At the GGA-PBEsol level, rutile TiO2 with 1 Ga for Ti and 1 interstitial H in 16 formula units (lowest arrangement found, stress-free, space group P1, the ideal rutile cell's axes a ≤ b) (remark: the same calculation in PBEsol on the r2SCAN+rVV10 structure missed its lab check; the rutile cell can't hold a distortion that may lower it) shows an electronic contribution to the permittivity along a of 6.80, a high-frequency dielectric constant along b of 6.87 and an ε_∞ along c of 8.22.
At the PBEsol on r²SCAN+rVV10 geometries level, perovskite SrTiO3 with 1 Y for Ti and 1 interstitial H in 8 formula units (lowest arrangement found, stress-free, space group P1, pseudocubic axes a ≤ b ≤ c) (remark: this method missed its lab check) shows an electronic contribution to the permittivity along a of 5.53, a high-frequency dielectric constant along b of 5.31 and an ε_∞ along c of 5.21.